compound  symmetry  functional  result
BaSr2CuF8  P-1  r2SCAN+U  mean Bader basin volume (Ba) 23.5 Å³; mean Bader basin volume (Sr) 16.9 Å³; mean Bader basin volume (Cu) 11.5 Å³; mean Bader basin volume (F) 15.7 Å³
BiCoIrO$_{6}$  P4$_{2}$nm, #102  r2SCAN+U  mean Bader basin volume (Bi) 13.6 Å³; mean Bader basin volume (Co) 8.8 Å³; mean Bader basin volume (Ir) 11.2 Å³; mean Bader basin volume (O) 12.0 Å³
Hf$_{3}$CoPd$_{2}$Al$_{3}$  P-62m, #189  DFT (r2SCAN)  mean Bader basin volume (Hf) 14.2 Å³; mean Bader basin volume (Co) 25.0 Å³; mean Bader basin volume (Pd) 25.8 Å³; mean Bader basin volume (Al) 10.1 Å³
NiPd$_{2}$Pt  C2/m, #12  DFT (r2SCAN)  mean Bader basin volume (Ni) 10.7 Å³; mean Bader basin volume (Pd) 14.5 Å³; mean Bader basin volume (Pt) 17.0 Å³
V$_{3}$Cr$_{3}$B$_{8}$  Pmm2, #25  DFT (r2SCAN)  mean Bader basin volume (V) 8.0 Å³; mean Bader basin volume (Cr) 9.0 Å³; mean Bader basin volume (B) 7.9 Å³
SrPd$_{2}$Ge$_{2}$  I4/mmm, #139  DFT (r2SCAN)  mean Bader basin volume (Sr) 18.2 Å³; mean Bader basin volume (Pd) 20.8 Å³; mean Bader basin volume (Ge) 19.9 Å³
Mg4Pd2Au3  C2/m  DFT (r2SCAN)  mean Bader basin volume (Mg) 5.7 Å³; mean Bader basin volume (Pd) 23.6 Å³; mean Bader basin volume (Au) 26.7 Å³
C$_{38}$H$_{30}$N$_{2}$O$_{2}$  P-1, #2  r2SCAN+rVV10  mean Bader basin volume (C) 10.7 Å³; mean Bader basin volume (H) 6.2 Å³; mean Bader basin volume (O) 14.6 Å³; mean Bader basin volume (N) 13.0 Å³